DFT results

TiPtSi4 (Amm2) by DFT-r2SCAN -> density ρ 6.912 g/cc, mean nearest-neighbour (NN) spacing 2.559 Å, length of lattice vector a 4.269 Å, lattice parameter b 3.429 Å, lattice parameter c 11.66 Å, mean distance d_avg of the 10 nearest atoms from the Pt site 2.667 Å
Ga2CO (P-6m2) by DFT-PBEsol -> density ρ 5.991 g/cc, mean nearest-neighbour (NN) spacing 2.015 Å, length of lattice vector a 3.490 Å, lattice parameter c 4.401 Å, mean distance d_avg of the 5 nearest atoms from the Ga site 2.089 Å
V2OTeI2 (Pmm2) by r²SCAN+rVV10 -> density ρ 6.019 g/cc, mean nearest-neighbour (NN) spacing 2.527 Å, length of lattice vector a 3.854 Å, lattice parameter b 3.873 Å, lattice parameter c 9.228 Å, V-site bond distance averaged over the first neighbor shell 2.341 Å
L12 LuAl3, biaxially strained by -1% in the (001) plane by DFT-PBEsol -> density ρ 5.968 g/cc, mean nearest-neighbour (NN) spacing 2.915 Å, min. Lu–1NN distance 2.915 Å, longest Lu bond length in the first coordination shell 2.939 Å, strain component in the direction normal to (001) 0.590 %
ordered In2S1.5Te1.5 (C2/m) by PBE+D3(BJ) -> density ρ 5.955 g/cc, mean nearest-neighbour (NN) spacing 2.687 Å, length of lattice vector a 18.93 Å, lattice parameter b 3.950 Å, lattice parameter c 7.045 Å, lattice angle β of the conventional cell 96.53 °
hexagonal close-packed elemental cadmium by DFT-PBE -> density ρ 8.124 g/cc, mean nearest-neighbour (NN) spacing 3.007 Å, length of lattice vector a 3.007 Å, lattice parameter c 5.867 Å, mean distance d_avg of the 12 nearest atoms from the Cd site 3.208 Å [experimental value: density 8.64 g/cm³ (distorted hcp), a = 2.96, c = 5.63 Å (hexagonal)]
RuCu (R-3m) by DFT-PBEsol -> density ρ 10.86 g/cc, mean nearest-neighbour (NN) spacing 2.611 Å, length of lattice vector a 2.611 Å, lattice parameter c 12.79 Å, shortest interatomic distance involving Ru 2.611 Å
Li2IrMoO6 (R-3) by DFT-PBE -> density ρ 6.427 g/cc, mean nearest-neighbour (NN) spacing 1.947 Å, length of lattice vector a 5.149 Å, lattice parameter c 13.44 Å, mean distance d_avg of the 6 nearest atoms from the Mo site 1.933 Å
Ge2Ga2S5 (P-3m1) by rVV10 -> density ρ 4.076 g/cc, mean nearest-neighbour (NN) spacing 2.562 Å, length of lattice vector a 3.718 Å, lattice parameter c 15.14 Å, S-site bond distance averaged over the first neighbor shell 2.640 Å
AgInOSe (I2_12_12_1) by DFT-PBE -> density ρ 6.070 g/cc, mean nearest-neighbour (NN) spacing 2.325 Å, length of lattice vector a 5.390 Å, lattice parameter b 6.139 Å, lattice parameter c 10.50 Å, mean distance d_avg of the 4 nearest atoms from the O site 2.295 Å
alpha-cristobalite SiO2 (P41212) by DFT-PBE -> density ρ 2.188 g/cc, mean nearest-neighbour (NN) spacing 1.636 Å, lattice parameter c 7.077 Å, shortest interatomic distance involving Si 1.636 Å [experimental value: density 2.26 g/cm³ (cristobalite, X-ray density, phase in fly ash sintered at 1200 C, X-ray diffraction), a = 4.969, c = 6.925 Å (α-cristobalite)]
Ga3As2Sb (P2/m) by DFT-r2SCAN -> density ρ 6.479 g/cc, mean nearest-neighbour (NN) spacing 2.686 Å, length of lattice vector a 6.686 Å, lattice parameter b 3.864 Å, lattice parameter c 9.541 Å, lattice angle β of the conventional cell 90.16 °
HfSi2CGe2 (P3m1) by DFT-PBE -> density ρ 6.514 g/cc, mean nearest-neighbour (NN) spacing 2.223 Å, length of lattice vector a 3.167 Å, lattice parameter c 11.50 Å, mean distance d_avg of the 4 nearest atoms from the Hf site 2.815 Å
Ca2MgH4Bi2O10 (P-1) by DFT-PBEsol -> density ρ 4.909 g/cc, mean nearest-neighbour (NN) spacing 1.688 Å, length of lattice vector a 5.982 Å, lattice parameter b 5.988 Å, lattice parameter c 7.655 Å, mean distance d_avg of the 4 nearest atoms from the Bi site 2.034 Å
ordered Zr0.5Ti0.5S2 (P-4m2) by DFT-PBE -> density ρ 3.779 g/cc, mean nearest-neighbour (NN) spacing 2.490 Å, length of lattice vector a 4.320 Å, lattice parameter c 6.295 Å, mean distance d_avg of the 2 nearest atoms from the S site 2.490 Å
ordered Ge0.25Si0.75O2 (Pmmm) by DFT-PBEsol -> density ρ 4.782 g/cc, mean nearest-neighbour (NN) spacing 1.785 Å